Calculated properties

Be4PoTe3 (P-43m, no. 215), temperature: 300 by Boltzmann equation in r2SCAN+rVV10 → isotropically averaged lattice contribution to the thermal conductivity at 300 K (vdW-corrected r2SCAN) 41.7 W/m-K, worst-direction phonon thermal conductivity kph at 300 K (Boltzmann transport, r2SCAN) 41.70 W/m-K, anisotropy factor κ_lat(max)/κ_lat(min) at T = 300 K from the BTE with the r2SCAN meta-GGA 1.00, average phonon linewidth-to-frequency ratio at 300 K from the Boltzmann transport equation with r2SCAN 0.29 %, relative coherence contribution to the lattice thermal conductivity at 300 K (BTE, r2SCAN) 0.50 %